## 4H-SiC (P63mc), interstitial Na, 4H polytype, charge +1, no free-carrier scattering, 1e20 defects/cm³, averaged over directions
PBEsol (partly with r²SCAN force constants) + T-matrix and Boltzmann transport results
remark: the same calculation in r2SCAN missed its lab check on dopants that give free carriers; the defect's scattering is probably a little low; from a small supercell, whose images affect the defect strongly
lattice thermal conductivity κL at room temperature with the defect modeled as a massless force-constant perturbation: 315 W/m-K

## indium gallium zinc oxide (R3m, #160), substitutional phosphorus impurity at the oxygen site, orientationally averaged, ordered configuration, Ga3Zn1-coordinated O site, defect charge -1, 1×10²⁰ defects per cm³, scattering by free carriers not included
r²SCAN + T-matrix and Boltzmann transport results
remark: this method missed its lab check on dopants that give free carriers; the defect's scattering is probably a little low; the real, disordered material conducts heat much less well
lattice thermal conductivity (T = 300 K, boundary mean free path Λb = 20 nm): 4.58 W/m-K
lattice thermal conductivity (T = 300 K, boundary mean free path Λb = 100 nm): 7.16 W/m-K
lattice thermal conductivity (T = 300 K, boundary mean free path Λb = 1000 nm): 11.4 W/m-K

## aluminum nitride, substitutional phosphorus impurity at the aluminum site, q = +2, w/o free-carrier scattering, directional avg.
r²SCAN + T-matrix and Boltzmann transport results
remark: this method missed its lab check on dopants that give free carriers; the defect's scattering is probably a little low
300 K lattice thermal conductivity at a defect density of 1E17 cm-3: 344 W/m-K
300 K lattice thermal conductivity at a defect density of 1E18 cm-3: 343 W/m-K
lattice thermal conductivity (LTC) with 1 × 10^19 defects/cm^3 at room temperature: 331 W/m-K
phononic thermal conductivity at room temperature with 1 × 10²⁰ defects per cubic centimeter: 261 W/m-K
300 K lattice thermal conductivity at a defect density of 1E21 cm-3: 140 W/m-K

## alpha-Al2O3 (R-3c), Ba on Al's site, charge -1, Ba relaxed off the site, no free-carrier scattering, 1e20 defects/cm³, averaged over directions
PBEsol (partly with r²SCAN force constants) + T-matrix and Boltzmann transport results
remark: the same calculation in r2SCAN missed its lab check on dopants that give free carriers; the defect's scattering is probably a little low
phonon thermal conductivity at room temperature with defect-induced force-constant changes but no mass difference: 29.7 W/m-K

## alpha-Ga2O3 (R-3c), As on Ga's site, charge +2, no free-carrier scattering, 1e20 defects/cm³, averaged over directions
r²SCAN + T-matrix and Boltzmann transport results
remark: this method missed its lab check on dopants that give free carriers; the defect's scattering is probably a little low
phonon thermal conductivity at room temperature with defect-induced force-constant changes but no mass difference: 15.4 W/m-K